At the r2SCAN+rVV10 level, NaSrTiRuO6 in I-4 shows a formation energy of -2.5 eV per atom.

According to r2SCAN+rVV10, NaPt<sub>2</sub>AlO<sub>6</sub> in Cmcm, #63 has a volume of 13 Å³ per atom.